DFT results

With r2SCAN+rVV10, we obtain for NaMo3Si6N12 (P-62m) a bulk modulus B$_0$ of 112 GPa.
Calculations on alpha-CsCl (Pm-3m) with r2SCAN+rVV10 yield a STH binding energy of 0.84 eV, a depth of the in-gap state of the self-trapped hole of 2.67 eV and a hole polaron migration barrier of 0.32 eV.